DFT results

PbSe3 (P-421m) | r2SCAN+rVV10 | magnetization M: 0.00 μB per atom
BeGa₂O₄ (#11) | r²SCAN | magnetization M: 0.00 μB per atom
spinel CdAl₂O₄ (#227) | r²SCAN | magnetization M: 0.00 μB per atom
ZnMn₂WN₄ (#111) | HSE | magnetization M: 0.00 μB per atom
Y₅Ga₃ (#140) | r²SCAN (remark: the magnetic order is undecided) | magnetization M: 0.12 μB per atom
Sc₃CoC₄ (#71) | GGA-PBEsol | magnetization M: 0.00 μB per atom
Ca₃P₂F₄ (#25) | r²SCAN | magnetization M: 0.00 μB per atom
LuAuSi (F-43m) | r²SCAN | magnetization M: 0.00 μB per atom
NdO(OH) (P21) | r2SCAN+rVV10 (remark: 4f moments left out) | magnetization M: 0.00 μB per atom
Si₆As (#62) | r²SCAN | magnetization M: 0.00 μB per atom
Hf₈Tl₃PbC₄ (#25) | r²SCAN | magnetization M: 0.00 μB per atom
RbSrTiNbO6 (Cm) | r²SCAN | magnetization M: 0.00 μB per atom
ordered Hg₀.₁₂₅Cd₀.₈₇₅Te (#216) | r2SCAN+rVV10 | magnetization M: 0.00 μB per atom
BaCd₂Zn₄ (#139) | r²SCAN | magnetization M: 0.00 μB per atom
Ti₂VSn (#131) | DFT-LDA | magnetization M: 0.00 μB per atom
AlAs₃Te₆ (#6) | HSEsol | magnetization M: 0.00 μB per atom
CaV₂O₆ (#60) | r2SCAN+U | magnetization M: 0.00 μB per atom
Li₃Ti₄Pt₄In₃Sn (#160) | r2SCAN+rVV10 | magnetization M: 0.00 μB per atom
LiZn₂InS₄ (#121) | r²SCAN | magnetization M: 0.00 μB per atom
NiO₂ (#227) | r2SCAN+U+rVV10 | magnetization M: 0.00 μB per atom
Mg₆Ge₂C₃ (#71) | HSE | magnetization M: 0.00 μB per atom
ScZrN2 (P63/mmc) | GGA-PBEsol | magnetization M: 0.00 μB per atom
Cs6Si43H6 (R32) | r²SCAN | magnetization M: 0.00 μB per atom
Ca₆La₆ScGa₁₂Hf₆SbO₄₈ (#148) | r2SCANh | magnetization M: 0.00 μB per atom
Ti₃B₂C₂ (#166) | GGA-PBEsol | magnetization M: 0.00 μB per atom
Ag₂MgGeTe₄ (#7) | r2SCAN+rVV10 | magnetization M: 0.00 μB per atom
BiHfTi₂O₈ (#111) | r²SCAN | magnetization M: 0.00 μB per atom
AgCuRh₂O₄ (#166) | r²SCAN | magnetization M: 0.00 μB per atom
Pt₂HfO₆ (#12) | HSE | magnetization M: 0.00 μB per atom
Cs₂KNi₃RhTe₆ (#166) | r2SCAN+rVV10 | magnetization M: 0.00 μB per atom
ZnCoCr4O8 (F-43m) | r2SCAN+U (remark: the magnetic order is undecided) | magnetization M: 0.00 μB per atom
rock salt CaPo | GGA-PBEsol | magnetization M: 0.00 μB per atom